| crystal | space group | functional | result |
|---|---|---|---|
| Cs2CoBr4Cl2 | Immm, No. 71 | r2SCAN+U+rVV10 | EFG Vzz (Cs) 0.16 ×10²¹ V/m²; cesium electric field gradient (EFG) asymmetry parameter 0.94; magnitude of the Cs quadrupole coupling constant 0.013 MHz; highest nuclear quadrupole resonance frequency of cesium 0.003 MHz; EFG Vzz (Co) 10.2 ×10²¹ V/m²; cobalt electric field gradient (EFG) asymmetry parameter 0.06 |
| CrV(PO4)2F2 | P-1, No. 2 | r2SCAN+U | EFG Vzz (Cr) 6.46 ×10²¹ V/m²; chromium electric field gradient (EFG) asymmetry parameter 0.14; magnitude of the Cr quadrupole coupling constant 23.4 MHz; highest nuclear quadrupole resonance frequency of chromium 11.8 MHz; EFG Vzz (V) 8.16 ×10²¹ V/m²; vanadium electric field gradient (EFG) asymmetry parameter 0.19 |
| Cu2ZnNiTe4 | I-42m | r2SCAN+rVV10 | EFG Vzz (Cu) -0.01 ×10²¹ V/m²; EFG Vzz (Zn) 0.61 ×10²¹ V/m²; zinc electric field gradient (EFG) asymmetry parameter 0.00; magnitude of the Zn quadrupole coupling constant 1.79 MHz; highest nuclear quadrupole resonance frequency of zinc 0.537 MHz; EFG Vzz (Te) 4.03 ×10²¹ V/m² |
| Sr2PtInO6 | P21/c | r²SCAN | EFG Vzz (Sr) -4.74 ×10²¹ V/m²; strontium electric field gradient (EFG) asymmetry parameter 0.57; magnitude of the Sr quadrupole coupling constant 34.9 MHz; highest nuclear quadrupole resonance frequency of strontium 5.67 MHz; EFG Vzz (In) 0.84 ×10²¹ V/m²; indium electric field gradient (EFG) asymmetry parameter 0.84 |
| YPtGa2Al4 | P4/mmm, No. 123 | r²SCAN | EFG Vzz (Y) 4.29 ×10²¹ V/m²; yttrium electric field gradient (EFG) asymmetry parameter 0.00; EFG Vzz (Ga) -1.32 ×10²¹ V/m²; gallium electric field gradient (EFG) asymmetry parameter 0.00; magnitude of the Ga quadrupole coupling constant 5.45 MHz; highest nuclear quadrupole resonance frequency of gallium 2.73 MHz |
| Cr2TeO6 | P42/mnm, No. 136 | r2SCAN+U | EFG Vzz (Cr) 0.97 ×10²¹ V/m²; chromium electric field gradient (EFG) asymmetry parameter 0.24; magnitude of the Cr quadrupole coupling constant 3.53 MHz; highest nuclear quadrupole resonance frequency of chromium 1.78 MHz; EFG Vzz (Te) -3.41 ×10²¹ V/m²; tellurium electric field gradient (EFG) asymmetry parameter 0.12 |
| RhAsTe | Pca21, No. 29 | r²SCAN | EFG Vzz (Te) 18.2 ×10²¹ V/m²; tellurium electric field gradient (EFG) asymmetry parameter 0.10 |
| MgTi14O25 | C2/c, No. 15 | r2SCAN+U | EFG Vzz (Mg) -0.33 ×10²¹ V/m²; magnesium electric field gradient (EFG) asymmetry parameter 0.21; magnitude of the Mg quadrupole coupling constant 1.61 MHz; highest nuclear quadrupole resonance frequency of magnesium 0.478 MHz |